First-principles data

PBEsol ΔSCF on r²SCAN geometries predicts that a F–F defect pair (FO–FO) in bixbyite Sc₂O₃ (charge 0, atom: F with 3 Sc at 2.06 to 2.21 Å, 1 F at 2.35 Å and 2 O at 2.39 to 2.62 Å, part of the defect) (remark: such values missed their lab check, which had only other elements) has a ΔEB(F 1s) relative to F_O (q = +1) of -1.52 eV.

PBEsol ΔSCF on r²SCAN geometries predicts that a F–Zr defect pair (Fᵢ–Zr(Hf)) in baddeleyite-type HfO₂ (charge -1, atom: F with 2 Hf at 2.15 to 2.29 Å, 6 O at 2.26 to 2.58 Å and 1 Zr at 2.43 Å, part of the defect) (remark: such values missed their lab check, which had only other elements) has a ΔEB(F 1s) relative to F_O (q = +1) of -2.05 eV.

PBEsol ΔSCF on r²SCAN+rVV10 geometries gives an F atom (in F4S; bonded to S; F-S 1.63 Å) of reacted SF6 (split into F4S (on La) and 2 × F (on La)) on bare h-La₂O₃(0001) (coverage 0.83 × 10¹⁴ cm⁻²) (remark: not checked against measurements; other products may be lower; a little less sure, as it converged slowly) a F 1s XPS chemical shift referenced to the F atom bonded to S in the free SF₆ molecule of -3.17 eV.

r²SCAN ΔSCF on r²SCAN+rVV10 geometries predicts that an F atom (bonded to In of the surface) of the adsorbed product of the step WF6 → WF5* + F* on clean InP(110) surface (coverage 0.68 × 10¹⁴ cm⁻²) (remark: not checked against measurements; the product may have lower forms) has a F 1s XPS chemical shift referenced to the F atom bonded to W in the free WF₆ molecule of -5.94 eV, an initial-state term of ΔEB(F 1s) relative to F attached to W in WF₆ gas of -4.02 eV and a core-hole screening part of the F 1s CLS relative to F bonded to W in an isolated WF₆ molecule of -1.92 eV.

HSE06 ΔSCF on r²SCAN+rVV10 geometries predicts that an F atom (bonded to Ge of the surface; F-surface Ge 1.79 Å) of reacted XeF2 (split into Xe (with no bond to the surface) and 2 × F (on Ge)) on dimerized Ge(100) (2×1) with a monolayer of H, one on each dimer atom (coverage 0.78 × 10¹⁴ cm⁻²) (remark: not checked against measurements; other products may be lower) has a F 1s XPS chemical shift referenced to the F atom bonded to Xe in the free XeF₂ molecule of -2.12 eV.

all-electron r²SCAN ΔSCF on r²SCAN+rVV10 geometries predicts that an F atom (bonded to C; one of 6 alike) of gaseous hexafluoroethane (C2F6) (isolated, in vacuum) has a F 1s XPS chemical shift referenced to the F atom bonded to H in the free HF molecule of 0.80 eV.

r²SCAN ΔSCF on r²SCAN+rVV10 geometries gives an F atom (in BF2; bonded to B, and to Si of the surface) of reacted BF3 (split into BF2 (on N and Si) and F (on Si)) on bare β-Si3N4(0001) (coverage 0.67 per nm²) (remark: not checked against measurements; the surface is metastable, as it has a lower form; other products may be lower) a F 1s XPS chemical shift referenced to the F atom bonded to B in the free BF₃ molecule of -0.06 eV, an initial-state term of ΔEB(F 1s) relative to F attached to B in BF₃ gas of 2.47 eV and a core-hole screening part of the F 1s CLS relative to F bonded to B in an isolated BF₃ molecule of -2.53 eV.

HSE06 ΔSCF on r²SCAN+rVV10 geometries predicts that an F atom (bonded to W, and to Al of the surface; one of 2 alike) of intact adsorbed WF6 on pristine am-Al₂O₃ surface (coverage 0.90 × 10¹⁴ cm⁻²) (remark: not checked against measurements; one small patch, and a learned potential made the glass; partly dissociated, with a bond stretched by over 18%; at best metastable, as a reacted form is lower) has a F 1s XPS chemical shift referenced to the F atom bonded to W in the free WF₆ molecule of -1.15 eV.